{"compound": "rearranged form of bare C54-TiSi2(001), after adsorbing 7.7 N per nm²", "system": "1.57 nm² surface cell", "method": "r2SCAN+rVV10", "remark": "a rebuilt layer, which a real surface needn't reach; from a provisional projection", "mean ICOHP of the intact back bonds to Si, Ti before the modification (surface Si bonded to 1 N of the added atoms) [eV]": -2.72, "mean ICOHP of the intact back bonds to Si, Ti after the modification (surface Si bonded to 1 N of the added atoms) [eV]": -2.23}